DFT results

At the PBEsol ΔSCF on HSE06 geometries level, a Si atom (bonded to 4 C at 1.74 to 1.90 Å; 2.8 Å from the defect's centre; 3.7 Å into the 4H-SiC from the interface at the Si face (0001) of 4H-SiC) at a Si vacancy (charge +1; spin moment 1 μB; 5.8 Å into the 4H-SiC from the interface at the Si face (0001) of 4H-SiC) in a stack of SiO2/4H-SiC structure with polar interfaces (remark: atoms' shifts narrowly missed their lab check; one small model of the interface; the mean of any spin-split line; atoms move off their sites; the frozen core made Si's shifts 12% too large in test molecules) shows a core-level Si 2p binding-energy shift (relative to the mean line inside the 4H-SiC without the defect) of -0.29 eV.